Calculated properties

Crystal; Space group; System; Functional; Remark; Result
a single Hf adatom at an A step (with a square microfacet) of Cu(111); -; -; r2SCAN+rVV10; the adatom is metastable, as it's lower once it enters or rearranges the surface; "distance to the nearest Cu atom (at the step's foot) 2.52 Å; Bader charge (at the step's foot) 1.28 e; magnitude of its Hirshfeld spin moment (at the step's foot) 0.00 μB"
interstitial O near the interface of amorphous Al2O3 on amorphous InGa3Zn2O8; -; 5.4 Å into the amorphous Al2O3 from interface 1, bonded to 1 Al + 1 O at charge 0, bonded to 3 Al at charge -2; TASK; "one site in one model; the same calculation in HSE06 missed its lab check"; transition level above valence band of amorphous InGa3Zn2O8 (0/-2) 0.81 eV
cobalt silicide CoSi2; Fm-3m; random substitution of cobalt by argon, 5.8 per 100 lattice sites, or 17% of the Co sites; PBEsol; "the lattice partly rebuilt itself on relaxing; a cell changed shape, which a film might not allow"; "shortest distance from Ar to the nearest Ar 2.69 Å; shortest distance from Ar to the nearest Co 2.47 Å; shortest distance from Ar to the nearest Si 2.36 Å; shortest distance from Co to the nearest Co 2.66 Å; shortest distance from Co to the nearest Si 2.11 Å; shortest distance from Si to the nearest Si 2.26 Å"
Zn at the Mo(110)/TiN(111) coincidence interface with Ti-terminated TiN; -; one solute atom per 0.98 nm², matched at 14:13 surface cells, rotated by 0.8°, TiN strained by 0.2% and -2.7%; PBEsol; "not checked against measurements; an idealized interface, with no sites tried inside the TiN"; segregation energy from a substitutional site in bulk Mo (negative if bound) (most stable site) -0.30 eV
As dangling bond backed by one each of Al, Ga and In, with an O atom added, near the interface of Al2O3 on As-terminated In0.5Ga0.5As(001); -; 0.8 Å into the In0.5Ga0.5As from interface 2, the lower As-terminated (001) face of In0.5Ga0.5As against Al2O3; r2SCAN; "one site in one model; the carrier is trapped on other atoms nearby; the site was built around H, so may be tight; a lower structure may be missing; the passivant also bonds to other atoms; not checked against measurements"; binding energy (positive if bound) relative to a free O atom (charge 0 before and after) 6.16 eV
amorphous In-Ga-O with In:Ga = 1:5; -; "Ga atom (bonded to 5 O; 3.34 Å from the defect) at an O vacancy holding two H (charge +2; as one H on metal and a hydroxyl; the missing O was bonded to 3 Ga; nearest metals Ga at 1.8 Å, Ga at 2.1 Å, Ga at 2.1 Å, Ga at 3.1 Å and Ga at 3.6 Å)"; LAK on r2SCAN geometries; "such values missed their lab check; a learned potential made the glass"; quadrupole coupling C_Q of ⁷¹Ga 24.5 MHz
the aqueous cleavage of the Si-H bond of SiH(SiH3)F-H (a cluster model of silicon) by OH⁻; -; 3 further explicit waters, etchant at 1 mol/L, associative path; r2SCAN-D4/SMD//B3LYP-D4; "this method missed its lab check; no saddle was found, so a constrained structure stands in for it"; "Gibbs energy of the first transition state relative to the separated reactants (Si-O forms and H transfer, 25 °C) 28.4 kJ/mol; Gibbs energy of the second transition state relative to the separated reactants (Si-H breaks, 25 °C) 13.1 kJ/mol"
monoclinic HfO2; -; pair made of a lanthanum-on-hafnium substitution and copper at an interstitial site (La_Hf–Cu_i), in its lowest form at each charge; DD-r2SCAN; "the supercell may bias an open shell's anisotropy; not checked against measurements"; "slope of the formation energy with tensile biaxial strain in the (001) plane (charge +1, Fermi level at the valence band top) -386 meV/%; slope of the formation energy with tensile strain under uniaxial stress along [100] (charge +1, Fermi level at the valence band top) -160 meV/%"